Simulation summary

Within r2SCAN, substitutional As on the S site (site 1 of 7) in ordered Mg0.25Zn0.75S0.875Se0.125 [Pm] (substitution level 1/14) is found to have a lattice parameter a of 6.671 Å, a b of 3.895 Å, a unit cell dimension c of 12.87 Å, an average nearest-neighbor distance at the 4-coordinate dopant site of 2.458 Å and a lattice volume change on a per-atom basis of 0.883 %.

Within HSE06, the (11-20) surface of Mg-Ir-Pt-In compound Mg4IrPtIn2 [P-6m2] (11.5 Å thin film) is found to have a computed electronic band gap of 0.00 eV.

Within r2SCAN+D3(BJ), substitutional S on the N site (site 5 of 6) in hafnium zirconium niobium nitride HfZr4NbN6 [P3m1] (substitution level 1/18) is found to have a substitution energy E_sub of 1.72 eV.

Substitutional B on the C site (site 2 of 2) in C4N4PtRb2 [C2/c] (substitution level 1/16) was studied in WC, where its net spin magnetisation per cell equals 0.998 Bohr magnetons and its largest local spin magnetic moment μ_spin equals 0.612 Bohr magnetons.

Hf8Zr3TiN4 [C2/m] was studied in PET-MAD-S 1.6 (machine-learned potential), where its K0 equals 131 GPa.

Within PET-OMat-S (machine-learned potential), Ni substituting for B in Mg3BN3 [P4/mmm] (1 in 4) is found to have a substitution energy E_sub of 3.26 eV.

A neutral missing O atom (site 3 of 4) in GeNO2 [Pm] (supercell size: 32 atoms, reference: pure elements) was studied in LDA (remark: doubtful: it includes the strain energy of another functional's geometry), where its ΔEf equals 3.75 eV.

Substitutional Al on the Zn site in titanium zinc nitride Ti2ZnN [P6_3/mmc] (substitution level 1/8) was studied in PET-OMat-S (machine-learned potential), where its substitution energy E_sub equals -0.53 eV.

Within r2SCAN+SOC, the (110) surface of Pu [Fddd] (10.3 Å film) is found to have a density of states N(E) averaged over approximately EF ± 0.2 eV of 2.061 states/eV per atom.

The (110) surface of Mo-Ir-Al compound MoIr2Al [P4/mmm] (8.0 Å thin film) was studied in r2SCAN+SOC, where its vacuum work function equals 4.80 eV.

Within PBEsol, ordered BaTe0.25Se0.75 [Im-3m] is found to have a V/N of 31.9 Å³/atom.

Within PET-OMAD-S (machine-learned potential), substitutional C on the P site (6-fold site) in titanium cobalt phosphide TiCo6P4 [P-6m2] (substitution level 1/12) is found to have a substitution energy E_sub of 2.74 eV.

Y4ZrSi3 [P-31m] was studied in LDA, where its density of states N(E) averaged over approximately EF ± 0.4 eV equals 0.804 states/eV per atom.

Substitutional P on the S site (site 2 of 2) in ordered AgInS1.5Te0.5 [C2] (substitution level 1/12) was studied in r2SCAN+rVV10 (remark: doubtful: it includes the strain energy of another functional's geometry), where its substitution energy E_sub equals 1.72 eV.

Within PBEsol+SOC, Nb substituting for W in a sheet of WO2F2 (25% Nb) (remark: doubtful: the moment doesn't fit the electron count, so bands are partly filled on this k-mesh) is found to have a net spin magnetisation per cell of 0.569 Bohr magnetons, a largest local spin magnetic moment μ_spin of 0.377 Bohr magnetons and a maximum absolute local orbital moment of 0.006 Bohr magnetons.

Within r2SCAN, the (10-11) surface of ScCr6Ge6 [P6/mmm] (3.8 Å film) (remark: doubtful: the cells may be in different spin or electronic states, so their differences needn't come from the stated change) is found to have a vacuum work function of 4.67 eV.